Calculated properties

| Crystal | Case | Method | Remark | Result |
|---|---|---|---|---|
| pristine (110) facet of Ta | ordered monolayer of the carboxylic acid C5H10O2 (R-COOH → RCOO* + ½ H2, R = butyl), 5.21 molecules per nm², 2 per cell | rev-vdW-DF2 | this kind of calculation missed its lab check; such changes were mostly too negative; a carboxylate has bent over, and binds through its carbon too | overlayer-induced change in work function ΔW -1.32 eV |
| bare tetragonal SrTiO3(001), SrO-ended | ordered monolayer of the carboxylic acid C9H18O2 (R-COOH → RCOO* + H*, R = octyl, H* on a surface anion), 4.95 molecules per nm², 3 per cell | optB88-vdW on rev-vdW-DF2 geometries | this kind of calculation missed its lab check; such changes were mostly too negative | ΔΦ (vacuum level shift, no band bending) 2.02 eV |
| pristine (111) facet of Ir | ordered monolayer of the phosphonic acid C11H25O4P (R-PO(OH)2 → RPO3H* + ½ H2, R = 11-hydroxyundecyl), 5.24 molecules per nm², 1 per cell | rev-vdW-DF2 | this kind of calculation missed its lab check; such changes were mostly too negative | overlayer-induced change in work function ΔW -2.38 eV |
| unfunctionalized MgO(100) | ordered monolayer of the alcohol C8H18O (R-OH → RO* + H*, R = octyl, H* on a surface anion), 3.25 molecules per nm², 2 per cell | optB88-vdW on rev-vdW-DF2 geometries | this kind of calculation missed its lab check; such changes were mostly too negative; protons moved, so the layer isn't quite the equation's product | ΔΦ (vacuum level shift, no band bending) -0.11 eV |